According to DFT-LDA, the tetragonal polymorph of HfO2 (P42/nmc) with 12.5% of its cation sites taken by Gd and 12.5% by Nb (stress-free, one quasi-random Hf24Gd4Nb4O64 cell) (remark: not checked against measurements; the tetragonal cell is distorted, and is tetragonal only on average) has a direction-averaged optical permittivity of 5.33.

At the r2SCAN+rVV10 level, a surface Al atom (bonded to 3 O, and to N of the adsorbate; 0.3 Å above the adsorbate-free surface's top heavy atom; one of 3 alike) beside intact adsorbed Hf(NEtMe)4 on bare α-Al2O3 (0001) substrate (coverage 0.73 per nm²) shows a shortest Al–O bond length of 1.71 Å, a max. Al-O bond distance of 1.79 Å and a surface–adsorbate Al–N bond length of 1.89 Å.